Within HSE06 hybrid DFT, monoclinic Cs₄Si₂As₃P (Cm, monoclinic) is found to have a me* of 0.54 m0.

monoclinic AuZrPO₅ (C2/c, monoclinic) was studied in DFT-LDA, where its me* equals 0.71 m0.

trigonal Cs₂LiIrBr₆ (P3̄m1, trigonal) was studied in r2SCAN meta-GGA (remark: doubtful), where its me* equals 1.22 m0.

MgPb2SSe2 (P3m1) was studied in TPSS, where its me* equals 0.25 m0.

Pt2Cl5F3 (Cm) was studied in r2SCAN meta-GGA, where its me* equals 0.76 m0.

BAl3P3As (P3m1) was studied in PBEsol+SOC, where its me* equals 0.20 m0.

tetragonal ScGaAlN₃ (I4mm, tetragonal) was studied in TASK (remark: doubtful), where its me* equals 0.34 m0.

orthorhombic CaAlGaPo₄ (I222, orthorhombic) was studied in HISS, where its me* equals 0.21 m0.

Within r2SCAN meta-GGA, trigonal BaTiAsPS₈ (P3, trigonal) (remark: doubtful) is found to have a me* of 2.17 m0.

hexagonal BaCaAs₂ (P6̄m2, hexagonal) was studied in mBJ, where its me* equals 0.27 m0.

Within DFT (PBEsol), rhombohedral Ga₃AlBN₅ (R3m, rhombohedral) is found to have a me* of 0.26 m0.

Within AM05, rhombohedral MgZn₄S₄Te (R3m, rhombohedral) is found to have a me* of 0.17 m0.

Within rev-vdW-DF2, monoclinic Mg₂SnGeN₄ (Pc, monoclinic) is found to have a me* of 0.21 m0.

Within TASK, tetragonal Na₂RuO₂Cl₄ (I4/mmm, tetragonal) (remark: doubtful) is found to have a me* of 2.99 m0.

Within r2SCAN+D3(BJ), monoclinic La₂YScO₈ (Cm, monoclinic) (remark: doubtful) is found to have a me* of 2.10 m0.

MgSnF6 (C2/m) was studied in WC, where its me* equals 0.66 m0.

Within vdW-DF-C09, monoclinic InGaS₂Se (Cm, monoclinic) is found to have a me* of 0.18 m0.

hexagonal Fr₆S₂IBr (P6̄m2, hexagonal) was studied in HSE06 hybrid DFT, where its me* equals 0.32 m0.

Within DFT (PBEsol), In2Al5Sb4As3 (R3m) (remark: doubtful: the gap is so narrow that the bands may be inverted) is found to have a me* of 0.04 m0.

Within MS-PBEl, rhombohedral RbKBaSrCl₆ (R3, rhombohedral) is found to have a me* of 0.49 m0.

Within HLE16, monoclinic K₃AgAu₂Cl₆ (C2/m, monoclinic) is found to have a me* of 0.99 m0.

rhombohedral PbP₂Te₄ (R3̄m, rhombohedral) was studied in MS-B86bl, where its me* equals 0.10 m0.

monoclinic Zn₃CdSTe₃ (Cm, monoclinic) was studied in HSE06 hybrid DFT, where its me* equals 0.13 m0.

Within r2SCAN meta-GGA, tetragonal CuAgZnSiSe₄ (I4̄, tetragonal) is found to have a me* of 0.12 m0.